First-principles data

formula	symmetry	case	functional	remark	result
Fe4TiLaSi4	C2/m, no. 12	-	BLYP	-	density of states within about 0.2 eV of the Fermi level 0.909 states/eV per atom
Mo	Fm-3m	-	DFT (PBE)	-	density of states within about 0.2 eV of the Fermi level 1.331 states/eV per atom; mean Fermi velocity 5.207 10⁵ m/s
Ce2SbO2	I4/mmm, no. 139	on the lattice of Ce2BiO2	DFT (PBE)	-	density of states within about 0.2 eV of the Fermi level 2.079 states/eV per atom; spin polarisation near the Fermi level 93.60 %; largest spin moment on one atom 0.495 μB
Cu2MnSnS4	I-42m	on the lattice of Cu2MnSnSe4	DFT (PBE)	doubtful	density of states within about 0.2 eV of the Fermi level 0.185 states/eV per atom; spin polarisation near the Fermi level 19.70 %